| compound | symmetry | functional | remark | result |
|---|---|---|---|---|
| CsRbAu2Cd | Imm2, No. 44 | PBE | - | formation energy per atom -0.23 eV/atom |
| AgTmTe2 | P-3m1 | HSE06 | 4f levels left out | theoretical min. direct gap 1.87 eV |